binary-encounter-Bethe (BEB) theory on Hartree-Fock orbitals with an ωB97M-V threshold predicts that gaseous SiH2(CF3) (name: dihydrido(trifluoromethyl)silicon) (remark: not checked against measurements) has a peak total electron-impact ionization cross section of 7.68 Å² and an electron energy at the peak of the ionization cross section of 94 eV.
binary-encounter-Bethe (BEB) theory on Hartree-Fock orbitals with an ωB97M-V threshold predicts that gaseous ZnMe (name: methylzinc) (remark: not checked against measurements) has a peak total electron-impact ionization cross section of 6.50 Å² and an electron energy at the peak of the ionization cross section of 68 eV.
binary-encounter-Bethe (BEB) theory on Hartree-Fock orbitals with an ωB97M-V threshold gives gaseous FeCpCl(CO) (name: carbonylchloro(cyclopentadienyl)iron) (remark: not checked against measurements; Hartree-Fock's electronic state may differ from DFT's; a ground state's spin is unsure) a peak total electron-impact ionization cross section of 18.5 Å² and an electron energy at the peak of the ionization cross section of 82 eV.
binary-encounter-Bethe (BEB) theory on Hartree-Fock orbitals with an ωB97M-V threshold predicts that gaseous PH2Br (name: bromophosphine) (remark: not checked against measurements) has a peak total electron-impact ionization cross section of 8.36 Å² and an electron energy at the peak of the ionization cross section of 61 eV.
binary-encounter-Bethe (BEB) theory on Hartree-Fock orbitals with an ωB97M-V threshold predicts that gaseous SnH3(NEt2) (name: (diethylamido)trihydridotin) (remark: not checked against measurements) has a peak total electron-impact ionization cross section of 18.0 Å² and an electron energy at the peak of the ionization cross section of 70 eV.
binary-encounter-Bethe (BEB) theory on Hartree-Fock orbitals with an ωB97M-V threshold gives gaseous MgCl(OSiMe3) (name: chloro(trimethylsiloxo)magnesium) (remark: not checked against measurements) a peak total electron-impact ionization cross section of 19.0 Å² and an electron energy at the peak of the ionization cross section of 71 eV.
binary-encounter-Bethe (BEB) theory on Hartree-Fock orbitals with an ωB97M-V threshold gives gaseous MoHF4 (name: tetrafluorohydridomolybdenum) (remark: not checked against measurements; Hartree-Fock's electronic state may differ from DFT's) a peak total electron-impact ionization cross section of 7.58 Å² and an electron energy at the peak of the ionization cross section of 119 eV.
binary-encounter-Bethe (BEB) theory on Hartree-Fock orbitals with an ωB97M-V threshold gives gaseous CuF(OH) (name: fluoro(hydroxo)copper) (remark: not checked against measurements; Hartree-Fock's electronic state may differ from DFT's) a peak total electron-impact ionization cross section of 5.55 Å² and an electron energy at the peak of the ionization cross section of 115 eV.
binary-encounter-Bethe (BEB) theory on Hartree-Fock orbitals with an ωB97M-V threshold predicts that gaseous Mo(NtBu)2(OH) (name: bis(tert-butylimido)(hydroxo)molybdenum) (remark: not checked against measurements; Hartree-Fock's electronic state may differ from DFT's) has a peak total electron-impact ionization cross section of 30.3 Å² and an electron energy at the peak of the ionization cross section of 78 eV.
binary-encounter-Bethe (BEB) theory on Hartree-Fock orbitals with an ωB97M-V threshold gives gaseous GaMeCl2 (name: dichloro(methyl)gallium) (remark: not checked against measurements) a peak total electron-impact ionization cross section of 11.6 Å² and an electron energy at the peak of the ionization cross section of 74 eV.
binary-encounter-Bethe (BEB) theory on Hartree-Fock orbitals with an ωB97M-V threshold predicts that gaseous Mo(PhEt)(CO)2 (name: dicarbonyl(ethylbenzene)molybdenum) (remark: not checked against measurements; Hartree-Fock's electronic state may differ from DFT's) has a peak total electron-impact ionization cross section of 28.8 Å² and an electron energy at the peak of the ionization cross section of 77 eV.
binary-encounter-Bethe (BEB) theory on Hartree-Fock orbitals with an ωB97M-V threshold predicts that gaseous MnH(CO)5 (name: pentacarbonylhydridomanganese) (remark: not checked against measurements; its ionization threshold is unsure; Hartree-Fock's electronic state may differ from DFT's) has a peak total electron-impact ionization cross section of 16.0 Å² and an electron energy at the peak of the ionization cross section of 100 eV.
binary-encounter-Bethe (BEB) theory on Hartree-Fock orbitals with an ωB97M-V threshold gives gaseous La(OH) (name: hydroxolanthanum) (remark: not checked against measurements; its ionization threshold is unsure; Hartree-Fock's electronic state may differ from DFT's) a peak total electron-impact ionization cross section of 9.95 Å² and an electron energy at the peak of the ionization cross section of 42 eV.
binary-encounter-Bethe (BEB) theory on Hartree-Fock orbitals with an ωB97M-V threshold gives gaseous MoO(acac) (name: (acetylacetonato)oxomolybdenum) (remark: not checked against measurements; Hartree-Fock's electronic state may differ from DFT's; a ground state's spin is unsure) a peak total electron-impact ionization cross section of 19.5 Å² and an electron energy at the peak of the ionization cross section of 84 eV.
binary-encounter-Bethe (BEB) theory on Hartree-Fock orbitals with an ωB97M-V threshold gives gaseous InCl2(dmp) (name: dichloro(3-dimethylaminopropyl)indium) (remark: not checked against measurements) a peak total electron-impact ionization cross section of 24.2 Å² and an electron energy at the peak of the ionization cross section of 76 eV.
binary-encounter-Bethe (BEB) theory on Hartree-Fock orbitals with an ωB97M-V threshold predicts that gaseous Hf(NEt2)4 (name: tetrakis(diethylamido)hafnium) (remark: not checked against measurements; Hartree-Fock's electronic state may differ from DFT's) has a peak total electron-impact ionization cross section of 55.5 Å² and an electron energy at the peak of the ionization cross section of 76 eV.
binary-encounter-Bethe (BEB) theory on Hartree-Fock orbitals with an ωB97M-V threshold gives gaseous BCl2(StBu) (name: (tert-butanethiolato)dichloroborane) (remark: not checked against measurements) a peak total electron-impact ionization cross section of 21.1 Å² and an electron energy at the peak of the ionization cross section of 72 eV.
binary-encounter-Bethe (BEB) theory on Hartree-Fock orbitals with an ωB97M-V threshold predicts that gaseous GeH2(GeH3) (name: (germyl)dihydridogermanium) (remark: not checked against measurements) has a peak total electron-impact ionization cross section of 9.33 Å² and an electron energy at the peak of the ionization cross section of 55 eV.
binary-encounter-Bethe (BEB) theory on Hartree-Fock orbitals with an ωB97M-V threshold gives gaseous Ge(hmds) (name: (bis(trimethylsilyl)amido)germanium) (remark: not checked against measurements) a peak total electron-impact ionization cross section of 29.1 Å² and an electron energy at the peak of the ionization cross section of 68 eV.
binary-encounter-Bethe (BEB) theory on Hartree-Fock orbitals with an ωB97M-V threshold gives gaseous P(NH2) (name: amidophosphorus) (remark: not checked against measurements; a ground state's spin is unsure) a peak total electron-impact ionization cross section of 6.35 Å² and an electron energy at the peak of the ionization cross section of 64 eV.
binary-encounter-Bethe (BEB) theory on Hartree-Fock orbitals with an ωB97M-V threshold predicts that gaseous IrCp(CO)(NCMe) (name: (acetonitrile)(carbonyl)(cyclopentadienyl)iridium) (remark: not checked against measurements; Hartree-Fock's electronic state may differ from DFT's) has a peak total electron-impact ionization cross section of 26.5 Å² and an electron energy at the peak of the ionization cross section of 76 eV.
binary-encounter-Bethe (BEB) theory on Hartree-Fock orbitals with an ωB97M-V threshold predicts that gaseous In(OiPr) (name: isopropoxoindium) (remark: not checked against measurements) has a peak total electron-impact ionization cross section of 13.7 Å² and an electron energy at the peak of the ionization cross section of 78 eV.
binary-encounter-Bethe (BEB) theory on Hartree-Fock orbitals with an ωB97M-V threshold gives gaseous NbH3 (name: niobium trihydride) (remark: not checked against measurements; Hartree-Fock's electronic state may differ from DFT's; a structure keeps a stray imaginary mode) a peak total electron-impact ionization cross section of 7.34 Å² and an electron energy at the peak of the ionization cross section of 59 eV.
binary-encounter-Bethe (BEB) theory on Hartree-Fock orbitals with an ωB97M-V threshold gives gaseous TeO(OH) (name: hydroxooxotellurium) (remark: not checked against measurements) a peak total electron-impact ionization cross section of 7.18 Å² and an electron energy at the peak of the ionization cross section of 80 eV.